{"formula": "Zn4PtRhSi2", "sg": "#187", "xc": "r2SCAN", "plasma energy [eV]": 5.41, "√⟨v_F²⟩ [×10⁵ m/s]": 10.5, "ρ0 × λ [×10⁻¹⁶ Ω m²]": 19.1, "min. plasma freq. [eV]": 1.96, "ħω_p (max) [eV]": 6.47, "ρ0λ along the best axis [×10⁻¹⁶ Ω m²]": 13.6}